Calculated properties

Calculations on Al on Ga's site next to a vacancy of Ga in β-Ga2O3 [C2/m] (charge -3, on the Ga site with 4 O at 1.84 to 1.87 Å, atom: O with 3 Ga at 1.89 to 1.94 Å, 2.0 Å from the defect) with HSE06 ΔSCF on r2SCAN geometries (remark: such values missed their lab check) yield an O 1s binding energy shift with respect to the corresponding site in the pristine bulk of -2.19 eV and an O 1s BE shift referenced to the mean over O sites in the pristine host of -2.09 eV.
Calculations on an O atom (bonded to 3 Al at 1.78 to 1.86 Å; 5.3 Å from the defect's centre; 3.4 Å into the amorphous Al2O3 from the interface at the Ga face (0001) of Al0.25Ga0.75N) at an O vacancy (charge 0; 4.8 Å into the amorphous Al2O3 from the interface at the Ga face (0001) of Al0.25Ga0.75N) in a stack of Al2O3/Al0.25Ga0.75N(0001) with r2SCAN ΔSCF on HSE06 geometries (remark: atoms' shifts narrowly missed their lab check; one small model of the interface; the glass has partly ordered; atoms move off their sites) yield an O 1s core-level shift with respect to the mean binding energy in the interior of a-Al2O3 without the defect of -0.13 eV.
With LAK ΔSCF on r2SCAN geometries, we obtain for the O atom (of those within 4 Å) whose 1s level changes most at an O vacancy holding two H (charge 0) in amorphous In-Ga-Zn oxide (In:Ga:Zn = 1:3:6) (remark: not checked against measurements; a learned potential made the glass; some sites include a lasting rearrangement of the glass) an avg. ΔBE(O 1s) (4 sites, vs. mean O BE of the defect-free film) of 0.07 eV, a XPS binding-energy shift of O 1s from the oxygen average in the defect-free film (lowest value among 4 sites) of -0.62 eV, an E_b(O 1s, highest of 4 sites) − E_b(O 1s, defect-free film mean) of 0.65 eV and a 1σ spread of the O 1s core-level binding-energy shift over 4 sites of 0.54 eV.
With r2SCAN ΔSCF, we obtain for a zirconium vacancy defect in monoclinic HZO [Pc, No. 7] (polar orthorhombic phase, Hf and Zr in alternate (001) planes, charge -2, atom: O with 1 O at 1.49 Å, 1 Zr at 2.13 Å and 2 Hf at 2.22 to 2.80 Å, 2.1 Å from the defect) (remark: such values missed their lab check) an O 1s binding energy shift with respect to the corresponding site in the pristine bulk of 1.86 eV, an O 1s BE shift referenced to the mean over O sites in the pristine host of 1.64 eV, an initial-state contribution to the O 1s core-level shift relative to the same site in the perfect crystal of 1.76 eV and a final-state contribution to the O 1s core-level shift relative to the same site in the perfect crystal of 0.10 eV.
Calculations on an O atom (neighbours Zn at 2.03 Å (which has 4 O), In at 2.16 Å (5 O), In at 2.21 Å (5 O), In at 2.47 Å (6 O); 2.4 Å from the defect) at interstitial H (charge -1; as H on metal; nearest metals In at 1.8 Å, In at 1.9 Å, Zn at 2.9 Å, In at 3.0 Å and Zn at 3.4 Å) in amorphous In-Zn-O with In:Zn = 2:1 with r2SCAN ΔSCF (remark: not checked against measurements; a learned potential made the glass; usually not the lowest form at this charge; without the cell's charged background, about 0.2 eV higher per unit of positive charge) yield an O 1s core-level binding energy shift relative to the O average in the defect-free film of -0.11 eV.
Calculations on an added O atom (bonded to 1 C at 1.41 Å and 2 Si at 1.79 Å; 0.8 Å into the 4H-SiC from the interface at the C face (000-1) of 4H-SiC) at interstitial O (charge +1; spin moment 1 μB; 0.8 Å into the 4H-SiC from the interface at the C face (000-1) of 4H-SiC) in a stack of nitrided SiO2 on the polar faces of 4H-SiC with HSE06 ΔSCF (remark: atoms' shifts narrowly missed their lab check; one small model of the interface; the mean of any spin-split line; a lower structure may be missing; includes this model's interface dipole) yield an O 1s core-level shift with respect to the mean binding energy in the interior of a-SiO2 without the defect of 2.45 eV.
With r2SCAN ΔSCF, we obtain for an O atom (neighbours Zn at 1.89 Å (which has 4 O), Zn at 1.98 Å (3 O), Zn at 2.05 Å (4 O), Zn at 2.27 Å (4 O); 2.54 Å from the defect) at an O vacancy holding two H (charge 0; as two H on metals; the missing O was bonded to 1 In and 3 Zn; nearest metals Zn at 1.8 Å, In at 2.1 Å, Zn at 2.1 Å, Zn at 2.6 Å and Zn at 3.5 Å) in amorphous indium gallium zinc oxide with an atomic ratio of In:Ga:Zn = 1:1:2 (remark: not checked against measurements; a learned potential made the glass) an O 1s core-level binding energy shift relative to the O average in the defect-free film of 0.15 eV.
Calculations on an O atom (neighbours Ga at 1.87 Å (which has 4 O), Ga at 1.90 Å (4 O), In at 2.13 Å (5 O); 2.42 Å from the defect) at an O vacancy (charge +2; the missing O was bonded to 3 In and 1 Ga; nearest metals In at 2.2 Å, Ga at 2.4 Å, In at 2.4 Å, In at 2.6 Å and Ga at 3.4 Å) in a-InGaZnO4 with r2SCAN ΔSCF (remark: not checked against measurements; a learned potential made the glass; without the cell's charged background, about 0.2 eV higher per unit of positive charge) yield an O 1s core-level binding energy shift relative to the O average in the defect-free film of 1.12 eV.